Within DFT (r2SCAN), Hf$_{4}$TiZr$_{3}$ in Pmn2$_{1}$ is found to have an electronic DOS in a window of about ±0.4 eV centered on the Fermi energy of 0.952 states/eV per atom.

Au substituting for Pt in Ir2Rh9Pt in P4/mmm (1 in 4) was studied in r2SCAN+rVV10, where its electronic DOS in a window of about ±0.4 eV centered on the Fermi energy equals 1.240 states/eV per atom.